Simulation summary

## a-HfO2 (F coverage: 6.7 nm⁻²), reaction F* + HfCp(NMe2)3 → NMe2* + Hf(C5H5)F(NMe2)2 (HfCp(NMe2)3 = (cyclopentadienyl)tris(dimethylamido)hafnium), 1.19 nm² cell, gas at 10 Pa
transition-state theory on HSE06-D3(BJ)//r²SCAN+rVV10 results
remark: r2SCAN+rVV10 missed its lab check on sticking probabilities; one patch of a glass that a learned potential made; the saddle may be that of another motion; the slab has a lower form
log10 of the net rate per site in s⁻¹, ignoring competing reactions (150 °C): -1.3
log10 of the net rate per site in s⁻¹, ignoring competing reactions (250 °C): 3.2
log10 of the net rate per site in s⁻¹, ignoring competing reactions (350 °C): 4.0
log10 of the net rate per site in s⁻¹, ignoring competing reactions (450 °C): 3.8

## clean TiN(100), bis(acetylacetonato)dioxomolybdenum adsorbed, 1.78 nm² cell
r²SCAN+rVV10 results
remark: not checked against measurements; crowded by its periodic images; the adsorbed molecule has a nearly broken bond
molecular adsorption energy (negative if bound): -5.52 eV